DFT results

Anti-site disordering in AlNi (space group Pm-3m) (chemical long-range order 0.51 on a scale from 0 for random to 1 for ordered) was studied in PBEsol (remark: a cell changed shape, which a film might not allow), where its density ρ equals 5.84 g/cc and its relative volume difference from the pristine crystal with the same number of sites (uncertain by 0.5 percentage points or more) equals 4.4 %.